r2SCAN meta-GGA run on Pr₂BiN (space group P4/nmm) finished: G = 24 GPa, elastic modulus = 64 GPa
r2SCAN+rVV10 run on MnOCl (space group P21/m) finished: theoretical density = 3.59 g/cm3, E_hull (compound itself excluded from the hull) = 57 meV/atom
r2SCAN meta-GGA run on MgGa2As2 (space group R-3m) finished: formation energy per atom = -0.42 eV/atom
r2SCAN with the RPA's correction run on SrZrN₂ (space group R-3m), neutral nitrogen vacancy finished: nitrogen vacancy energy E_vac with the random-phase approximation (RPA) correction = 2.26 eV
r2SCAN+rVV10 run on CuGa₃₁Sb₈As₂₄ (space group R3m) finished: K0 = 69 GPa
r2SCAN+U+rVV10 run on MnSnI4 (space group C2/m) finished: layer exfoliation energy = 12.2 meV/Å^2
r2SCAN+rVV10 run on RbSnTe₃ (110) (space group P-1) finished: surface energy γ = 0.19 J/m2
evGW0 from r2SCAN run on HfSiO4 (space group I41/amd) finished: evGW0 direct band gap = 8.96 eV
r2SCAN meta-GGA run on ScGa₁₅Te₈Se₃₂ (101) (space group I-4) finished: surface energy γ = 0.32 J/m2
r2SCAN+rVV10 run on U2C2Se (space group P-3m1), (01-12) surface finished: surface energy γ = 1.44 J/m2
r2SCAN meta-GGA run on Ta₂VC₂ (01-18) (space group R-3m) finished: work function Φ = 3.77 eV
r2SCAN+U (on a learned potential's structures, which DFT didn't relax again where its forces were small, with any size correction from that potential's own relaxations) run on Ni3(PO4)2 (space group Cmce) finished: interstitial Cu migration barrier along the lowest-energy path = 1.595 eV